{"formula": "ZrSn2Te4", "sg": "Pbam, no. 55", "xc": "r2SCAN+rVV10", "total magnetic moment per atom [μB/atom]": 0.00}
{"formula": "Li6Bi7Te14", "sg": "R-3, no. 148", "case": "(3-1-24) slab", "xc": "r2SCAN+rVV10", "workfunction [eV]": 5.13}